Within PET-OMAD-S (machine-learned potential), the Nb-Ti-Mo compound Nb3Ti2Mo2 (space group No. 166) is found to have a GH of 29.81 GPa, a modulus of elasticity (Hill average) of 83.99 GPa, an elastic stiffness coefficient c11 of 187.7 GPa, an elastic stiffness coefficient c12 of 137.1 GPa, an elastic stiffness coefficient c13 of 130.3 GPa and an elastic stiffness coefficient c33 of 211.2 GPa. Within PET-OMat-S+D3(BJ) (machine-learned potential), K2TiBr6 (potassium titanium bromide) (space group No. 87) is found to have a GH of 6.26 GPa, a modulus of elasticity (Hill average) of 16.59 GPa, an elastic stiffness coefficient c11 of 27.87 GPa, an elastic stiffness coefficient c12 of 5.38 GPa, an elastic stiffness coefficient c13 of 13.20 GPa and an elastic stiffness coefficient c33 of 23.73 GPa. the Zr-Ta compound ZrTa7 (space group No. 123) was studied in EAM (force field), where its GH equals 65.38 GPa, its modulus of elasticity (Hill average) equals 175.4 GPa, its elastic stiffness coefficient c11 equals 283.6 GPa, its elastic stiffness coefficient c12 equals 123.4 GPa, its elastic stiffness coefficient c13 equals 151.1 GPa and its elastic stiffness coefficient c33 equals 242.6 GPa. Within PET-MAD-S 1.6 (machine-learned potential), Na2CdGeS4 (space group No. 121) is found to have a GH of 9.27 GPa, a modulus of elasticity (Hill average) of 25.83 GPa, an elastic stiffness coefficient c11 of 48.79 GPa, an elastic stiffness coefficient c12 of 41.77 GPa, an elastic stiffness coefficient c13 of 29.27 GPa and an elastic stiffness coefficient c33 of 62.81 GPa. Cu2GeSe2Te (space group No. 44) was studied in PET-OMat-S (machine-learned potential), where its GH equals 23.43 GPa, its modulus of elasticity (Hill average) equals 61.69 GPa, its Hill-averaged Poisson ratio equals 0.317, its aggregate compressional wave velocity VP equals 3.941 km/s, its polycrystalline shear wave velocity equals 2.041 km/s and its Debye temperature from elastic constants equals 236.2 K. Cd2SeO (space group P-4m2) was studied in r2SCAN, where its GH equals 15.85 GPa, its modulus of elasticity (Hill average) equals 44.29 GPa, its elastic stiffness coefficient c11 equals 113.6 GPa, its elastic stiffness coefficient c12 equals 74.94 GPa and its elastic stiffness coefficient c13 equals 62.08 GPa. Within MACE-MPA-0 (machine-learned potential), C15 CaNi2 is found to have a GH of 41.31 GPa, a modulus of elasticity (Hill average) of 105.8 GPa, an elastic stiffness coefficient c11 of 125.9 GPa, an elastic stiffness coefficient c12 of 57.25 GPa, an elastic stiffness coefficient c44 of 46.76 GPa and a Hill-averaged Poisson ratio of 0.280. Within r2SCAN, AgNbO3 (silver niobium oxide) (space group No. 12) is found to have a GH of 22.84 GPa, a modulus of elasticity (Hill average) of 61.55 GPa, a Hill-averaged Poisson ratio of 0.347, an aggregate compressional wave velocity VP of 4.099 km/s and a polycrystalline shear wave velocity of 1.984 km/s. Within EAM (force field), the Cu-Co-Ni compound Cu3Co4Ni5 (space group No. 25) is found to have a GH of 73.35 GPa, a modulus of elasticity (Hill average) of 192.1 GPa, a Hill-averaged Poisson ratio of 0.310, an aggregate compressional wave velocity VP of 5.468 km/s, a polycrystalline shear wave velocity of 2.871 km/s and a Debye temperature from elastic constants of 427.3 K. Within PET-OMat-S+D3(BJ) (machine-learned potential), TlGeBiI6 (space group No. 149) is found to have a GH of 4.21 GPa, a modulus of elasticity (Hill average) of 11.59 GPa, an elastic stiffness coefficient c11 of 24.80 GPa, an elastic stiffness coefficient c12 of 15.55 GPa, an elastic stiffness coefficient c13 of 12.07 GPa and an elastic stiffness coefficient c33 of 17.55 GPa. Within PBEsol, NaMnAsO4 (space group No. 82) is found to have a GH of 14.94 GPa, a modulus of elasticity (Hill average) of 39.40 GPa, an elastic stiffness coefficient c11 of 56.13 GPa, an elastic stiffness coefficient c12 of 32.55 GPa, an elastic stiffness coefficient c13 of 29.47 GPa and an elastic stiffness coefficient c33 of 38.88 GPa. SrNiPdAlSi (space group No. 28) was studied in MACE-MPA-0 (machine-learned potential), where its GH equals 37.18 GPa, its modulus of elasticity (Hill average) equals 96.48 GPa, its Hill-averaged Poisson ratio equals 0.297, its aggregate compressional wave velocity VP equals 4.808 km/s, its polycrystalline shear wave velocity equals 2.582 km/s and its Debye temperature from elastic constants equals 325.6 K. Within PET-OMAD-S (machine-learned potential), the Cd-Lu-Ga compound Cd3Lu4Ga (space group No. 123) is found to have a GH of 26.26 GPa, a modulus of elasticity (Hill average) of 69.88 GPa, an elastic stiffness coefficient c11 of 85.69 GPa, an elastic stiffness coefficient c12 of 58.76 GPa, an elastic stiffness coefficient c13 of 61.64 GPa and an elastic stiffness coefficient c33 of 82.05 GPa. Sn6SSeTe4 (space group No. 164) was studied in MACE-MPA-0 (machine-learned potential), where its GH equals 20.32 GPa, its modulus of elasticity (Hill average) equals 52.37 GPa, its elastic stiffness coefficient c11 equals 68.03 GPa, its elastic stiffness coefficient c12 equals 25.66 GPa, its elastic stiffness coefficient c13 equals 32.73 GPa and its elastic stiffness coefficient c33 equals 53.65 GPa. VNb2TiN4 (vanadium niobium titanium nitride) (space group No. 156) was studied in MACE-MPA-0 (machine-learned potential), where its GH equals 149.9 GPa, its modulus of elasticity (Hill average) equals 391.1 GPa, its elastic stiffness coefficient c11 equals 548.3 GPa, its elastic stiffness coefficient c12 equals 192.3 GPa, its elastic stiffness coefficient c13 equals 226.5 GPa and its elastic stiffness coefficient c33 equals 620.7 GPa. PdNi2CuIn2 (space group Cmmm) was studied in PET-OMat-S (machine-learned potential), where its GH equals 35.15 GPa, its modulus of elasticity (Hill average) equals 94.74 GPa, its Hill-averaged Poisson ratio equals 0.348, its aggregate compressional wave velocity VP equals 4.290 km/s, its polycrystalline shear wave velocity equals 2.073 km/s and its Debye temperature from elastic constants equals 267.2 K.